amorphous SiO₂ (4.1 F nm⁻²), ligand transfer F* + SiHCl(CH3)2 → Cl* + SiHF(CH3)2, which hands Cl to a top Si atom (originally bonded to 3 O and 1 F), 1.45 nm² cell | rev-vdW-DF2//r2SCAN+rVV10 (remark: r2SCAN+rVV10 missed its lab check on barriers; one patch of a glass that a learned potential made) | activation energy from the adsorbed state 1.72 eV | E_TS − E_separated reactants 1.32 eV | reverse barrier from the adsorbed products 1.34 eV | overall activation barrier including product desorption (maximum energy increase from any state to a subsequent one) 1.72 eV